Calculated properties

Crystal & Space group & System & observed & Functional & Remark & Calculated E$_g$^dir [eV] \\
\hline
Ruddlesden-Popper strontium orthotitanate & I4/mmm & +0.75% isotropic strain within the (100) plane & - & B3LYP & - & 3.959 \\
ScZnAlC$_2$ & P$\bar{4}$m2 & - & - & PBE0 & - & 2.184 \\
LaGa$_2$N$_3$ & P$\bar{3}$m1 & - & - & DFT-PBE & doubtful: the gap is so narrow that the bands may be crossed or inverted & 0.124 \\
CsCl-type thallium bromide & - & - & smallest direct gap 3.02 eV & PBE0 & - & 2.931 \\